Calculated properties

At the r²SCAN level, the (10-12) surface of Sc4P3Te in P63/mmc shows a vacuum work function of 4.0 eV.